Calculations on monoclinic Mn3Co2Ni7 (space group P2/m) (biaxially strained by +1.6% in the (001) plane, cell otherwise fixed) with MACE-MPA-0 (machine-learned potential) yield an energy relative to the unstrained cell of 7.700 meV/atom and a mean in-plane stress, positive in tension of 6.499 GPa.
Calculations on trigonal MgZn2O3 (space group P3m1) ((10-10)-plane biaxial strain: -3%) with DFT-LDA yield an energy relative to the unstrained cell of 10.79 meV/atom and a mean in-plane stress, positive in tension of -4.840 GPa.
With PET-OMAD-S (machine-learned potential), we obtain for a two-dimensional crystal of Si2AsP (under an in-plane biaxial strain of +2%) an energy relative to the unstrained cell of 7.003 meV/atom and a mean in-plane stress, positive in tension of 1.770 N/m.
With MACE-MPA-0 (machine-learned potential), we obtain for tetragonal MoRe2O9 (space group P4/mmm) (biaxially strained by +2% in the (100) plane, cell otherwise fixed) an energy relative to the unstrained cell of 18.24 meV/atom and a mean in-plane stress, positive in tension of 9.803 GPa.
With GFN1-xTB (tight binding), we obtain for hcp Ir (space group P63/mmc) (-1% biaxial strain in the (0001) plane) an energy relative to the unstrained cell of 3.330 meV/atom and a mean in-plane stress, positive in tension of -4.341 GPa.
With CHGNet 0.3.0+D3(BJ) (machine-learned potential), we obtain for orthorhombic GeSi3O8 (space group Pmmm) (-1.5% uniaxial strain parallel to [001]) an energy relative to the unstrained cell of 2.832 meV/atom and a uniaxial stress, positive in tension of -7.460 GPa.
Calculations on orthorhombic K2PtSeS (space group Pmmm) (biaxially strained by -2.4% in the (001) plane, cell otherwise fixed) with PET-OMat-S (machine-learned potential) yield an energy relative to the unstrained cell of 9.871 meV/atom and a mean in-plane stress, positive in tension of -2.618 GPa.
With PET-OMAD-S (machine-learned potential), we obtain for rhombohedral MoRu11 (space group R32) (-0.5% uniaxial strain parallel to [1-100]) an energy relative to the unstrained cell of 0.477 meV/atom and a uniaxial stress, positive in tension of -2.305 GPa.